[HSE] monoclinic SnPtS2Se2 in C2, no. 5: theoretical smallest direct gap = 0.864 eV
[GGA-PBEsol] rhombohedral RbK2ScCl6 in R-3, no. 148 (remark: doubtful): hole mass (harmonic mean over directions) = 7.125 m_e